formula & symmetry & system & method & result \\
\hline
AlY8 & I4/mmm, tetragonal & (101) surface, 8.7 Å film & DFT (LDA) & work function 3.19 eV \\
Zn2MgO3 & Pmn21, orthorhombic & (100) surface, 9.7 Å film & vdW-DF3-opt1 & electron affinity 4.20 eV \\
VTa4N5 & P-6m2, hexagonal & neutral point defect O_i, 40-atom cell, from the pure elements & r2SCAN+D3(BJ) & formation energy 4.88 eV \\
CaCu5-type Ni5La & - & point defect Zn_Ni (6-fold site), 3.33% Zn & DFT-PBEsol & lattice constant a 4.929 Å; lattice constant c 3.921 Å; mean distance from the doped site to its 6 nearest neighbours 2.445 Å; change in volume per atom 0.654 % \\